First-principles data

BaCu$_{2}$Sb$_{2}$ (100) (P4/nmm), 4.6 Å thick film
functional: r2SCAN meta-GGA
surface energy: 0.59 J/m²

AuCu$_{2}$Sn$_{3}$ (10$\bar{1}$0) (P$\bar{3}$m1), 7.3 Å thick film
functional: HSE12s
remark: doubtful: it includes the strain energy of another functional's geometry
surface energy: 0.78 J/m²

TiNb$_{2}$Si$_{2}$ (100) (P4/mbm), 10.0 Å thick film
functional: HSE06 hybrid DFT
remark: doubtful: it includes the strain energy of another functional's geometry
surface energy: 3.11 J/m²

Ba$_{3}$SnN (11$\bar{2}$0) (P6$_{3}$/mmc), 11.3 Å thick film
functional: HSE06 hybrid DFT
remark: doubtful: it includes the strain energy of another functional's geometry
surface energy: 0.46 J/m²

AcZnPO (100) (P4/nmm), 18.3 Å thick film
functional: HISS
remark: doubtful: it includes the strain energy of another functional's geometry
surface energy: 0.94 J/m²

MgScNi (001) (Cmcm), 7.5 Å thick film
functional: HSEsol
remark: doubtful: it includes the strain energy of another functional's geometry
surface energy: 1.41 J/m²

D024 ZrPd$_{3}$ (0001), 20.7 Å thick film
functional: EAM (force field)
surface energy: 1.58 J/m²

NiSn$_{2}$ (100) (Pnma), 10.1 Å thick film
functional: GGA-PBEsol
surface energy: 0.96 J/m²

AlSiP3 (Pnma), (001) surface, 9.1 Å film
functional: r2SCAN+D3(BJ)
remark: doubtful: it includes the strain energy of another functional's geometry
surface energy: 0.96 J/m²

Ti$_{2}$Ga$_{5}$ (100) (P4/mbm), 13.6 Å thick film
functional: PET-OMat-S (machine-learned potential)
surface energy: 1.40 J/m²

Mg2Au2Ag (P4/mbm), (101) surface, 11.9 Å film
functional: r2SCAN+SOC
remark: doubtful: it includes the strain energy of another functional's geometry
surface energy: 0.99 J/m²

BaScAuS$_{3}$ (110) (Cmcm), 11.3 Å thick film
functional: GGA-PBEsol
surface energy: 0.51 J/m²

FeNi$_{5}$ (101) (P4/mmm), 11.9 Å thick film
functional: EAM (force field)
surface energy: 2.01 J/m²

Mg$_{2}$Sc$_{2}$MnS$_{6}$ (110) (C2/m), 5.2 Å thick film
functional: HSE06 hybrid DFT
surface energy: 0.82 J/m²

Hf$_{4}$VN$_{4}$ (100) (I4/m), 3.4 Å thick film
functional: r2SCAN+SOC
remark: doubtful: it includes the strain energy of another functional's geometry
surface energy: 2.02 J/m²

Ti$_{2}$InN MAX phase (11$\bar{2}$0), 7.6 Å thick film
functional: DFT-LDA
remark: doubtful: it includes the strain energy of another functional's geometry
surface energy: 2.26 J/m²

NaCuZrTe$_{3}$ (100) (Pnma), 7.4 Å thick film
functional: r2SCAN+D3(BJ)
surface energy: 0.32 J/m²

CoAsTe (001) (P2$_{1}$3), 5.9 Å thick film
functional: GGA-PBEsol
surface energy: 0.93 J/m²

Rb$_{2}$NaRhCl$_{6}$ (10$\bar{1}$0) (P$\bar{3}$m1), 12.0 Å thick film
functional: DFT-LDA
remark: doubtful: it includes the strain energy of another functional's geometry
surface energy: 0.15 J/m²

SrSeO$_{3}$ (100) (Pnma), 18.7 Å thick film
functional: r2SCAN meta-GGA
surface energy: 0.34 J/m²

Sn$_{2}$Ge$_{3}$Se$_{2}$Te$_{3}$ (11$\bar{2}$0) (R3m), 4.2 Å thick film
functional: SCAN
remark: doubtful: it includes the strain energy of another functional's geometry
surface energy: 0.23 J/m²

TaVMoC$_{2}$ (11$\bar{2}$0) (R3m), 4.5 Å thick film
functional: MACE-MPA-0 (machine-learned potential)
surface energy: 2.89 J/m²

ScBiO$_{3}$ (100) (Pnma), 8.8 Å thick film
functional: r2SCAN meta-GGA
surface energy: 0.98 J/m²

Ba3Sr (Cmcm), (001) surface, 6.8 Å film
functional: GGA-PBEsol
surface energy: 0.36 J/m²

Au$_{3}$In$_{4}$Sn$_{2}$ (100) (I$\bar{4}$m2), 4.6 Å thick film
functional: PET-OMat-S (machine-learned potential)
surface energy: 0.43 J/m²

Sc$_{2}$FePt (110) (P4/mmm), 4.5 Å thick film
functional: GGA-PBEsol
surface energy: 1.61 J/m²

Ca$_{2}$MgO$_{3}$ (001) (Immm), 9.8 Å thick film
functional: HSEsol
remark: doubtful: it includes the strain energy of another functional's geometry
surface energy: 1.60 J/m²

Ti2ZrMoC4 (R3m), (11-20) surface, 4.7 Å film
functional: PET-OMAD-S (machine-learned potential)
surface energy: 3.47 J/m²

CaHfNi$_{2}$ (110) (P4/mmm), 6.8 Å thick film
functional: PET-OMat-S (machine-learned potential)
surface energy: 1.04 J/m²

Ca$_{2}$AuGa (010) (Amm2), 4.1 Å thick film
functional: r2SCAN+SOC
surface energy: 0.71 J/m²

K2UF6 (P-62m), (10-10) surface, 11.3 Å film
functional: r2SCAN meta-GGA
surface energy: 0.41 J/m²

Hg$_{2}$Zn$_{3}$Se$_{2}$Te$_{3}$ (11$\bar{2}$0) (R3m), 6.5 Å thick film
functional: HSE06 hybrid DFT
surface energy: 0.24 J/m²